Calculated properties

Compound & System & Method & Minimum O-Ti distance between adsorbate O and surface Ti [angstrom] & Minimum C-Ti distance between adsorbate C and surface Ti [angstrom] & Largest-magnitude change in Mo-C bond length on adsorption (signed) [angstrom] & Largest-magnitude change in C-O bond length on adsorption (signed) [angstrom] \\
\hline
Mo(CO)6/TiN(100) adsorption system with a bare substrate & 0.86 intact molecules per nm² & r2SCAN+rVV10 & 2.11 & 2.12 & 0.184 & 0.094 \\